[r2SCAN+rVV10] amorphous Si3N4 surface with 4.3 NH2 and 4.3 NH groups per nm², surface N atom (bonded to 2 H and 2 Si; donating an H bond to Br; 1.0 Å below the adsorbate-free surface's top heavy atom) beside reacted HBr (split into Br (with no bond to the surface) and H (on N)), coverage 0.86 per nm² (remark: one small patch, and a learned potential made the glass; the surface is metastable, as it has a lower form; other products may be lower): shortest bond length N-H = 1.02 Å, longest bond length N-H = 1.05 Å, bond length N-Si = 1.86 Å, hydrogen-bond length from H to its acceptor (donated to Br) = 2.27 Å
[r2SCAN+rVV10] O/TiN(111) (1 ML in bulk-continuation N sites, 1/3 of the O present as OH), N atom (in C4H12N, which has no bond to the surface; bonded to 3 H and C; donating 2 H bonds to O) of reacted BuNH2 (turned into C4H12N (with H from the slab, with no bond to the surface)), coverage 1.08 per nm² (remark: an idealized termination; other products may be lower): shortest bond length N-H = 1.02 Å, longest bond length N-H = 1.08 Å, bond length N-C = 1.48 Å, shortest hydrogen-bond length from H to its acceptor (donated to O) = 1.52 Å, height above the adsorbate-free surface's top heavy atom = 2.0 Å
[r2SCAN+rVV10] OH-terminated α-cristobalite SiO2(101) bearing 4.9 single Si–OH groups per square nanometer, N atom (in C7H13HfN2; bonded to 2 H and Hf; accepting an H bond from O) of the adsorbed product of the step O-Hf(C5H5)(NMe2)2* + NH3 → O-Hf(C5H5)(NH2)(NMe2)* + HNMe2 (earlier: HfCp(NMe2)3 binds at O-H and loses NMe2 as HNMe2), coverage 0.61 per nm² (remark: the product may have lower forms): shortest bond length N-H = 1.01 Å, longest bond length N-H = 1.02 Å, bond length N-Hf = 2.06 Å, hydrogen-bond length from H to its acceptor (accepted from O) = 1.76 Å, height above the adsorbate-free surface's top heavy atom = 1.7 Å
[r2SCAN+rVV10] AlN(0001) with three NH2 and one NH3 per four outermost Al atoms, one on each, surface N atom (bonded to 2 H and Al, and to B of the adsorbate; donating 2 H bonds to N; 0.1 Å above the adsorbate-free surface's top heavy atom) beside intact adsorbed BF3, coverage 1.00 per nm² (remark: the slab has an unscreened polarization field): shortest bond length N-H = 1.02 Å, longest bond length N-H = 1.06 Å, bond length N-Al = 1.95 Å, bond length N-B (to the adsorbate) = 1.61 Å, shortest hydrogen-bond length from H to its acceptor (donated to N) = 1.80 Å